## defect chalcopyrite mercury gallium selenide
PBE+D3 results
a-axis lattice constant: 5.739 Å
c-axis length: 10.850 Å
lab value: a = 5.715, c = 10.78 Å (defect chalcopyrite, 298 K)